First-principles data

- monoclinic Ag$_4$Au$_5$Zn (space group P2/m): HSE03+SOC calculated VBM–CBM gap 0.00 eV